Compound  Space group  Theory  Average distance from the Ge site to its 6 nearest neighbors [Å]
cadmium orthogermanate (Cd₂GeO₄)  C2/m, monoclinic  r²SCAN  1.946
HfGe₃O₈  P2/m, monoclinic  r²SCAN  1.907
Pb5GeTe6  C2/m  r²SCAN  3.081
Ge3S4Se2  C2/m  r²SCAN+D3(BJ)  2.453
Ge₂O₃  P2₁/c, monoclinic  r²SCAN  2.176
Y₅Ge  C2/m, monoclinic  PBEsol  2.856